According to rev-vdW-DF2, Ni10PbSiAs2 in I4/mmm (remark: doubtful: it includes the strain energy of another functional's geometry) has a ΔE_mix vs. P4/mmm Ni5PbAs and P4/mmm Ni5SiAs of 20.77 meV/atom.